{"formula": "Ba4 N4 Ti1", "sg": "No. 2", "case": "Si on the N site, lattice site 2i, frac. coords [0.08, 0.64, 0.14]", "xc": "r2SCAN with HSE06 band edges", "remark": "further charges may be stable", "zero-phonon line for hole capture in charge state -1 [eV]": 0.84, "reorganization energy for hole capture by the q = -1 defect [eV]": 0.30, "avg. phonon energy (h⁺ capture at q = -1) [meV]": 36, "S (Huang–Rhys, lower bound) for h⁺ capture at q = -1": 8.3, "crossing-point barrier for nonradiative multiphonon hole capture by the center in charge state -1 [eV]": 0.24, "emission peak energy for radiative hole capture in charge state -1 [eV]": 0.54}
{"formula": "Fe6 Ge2 Si1", "sg": "No. 189", "case": "(10-10) surface plane, top layer Fe, then Ge", "xc": "r²SCAN", "average surface stress (fxx + fyy)/2 (positive in tension) [N/m]": 2.9}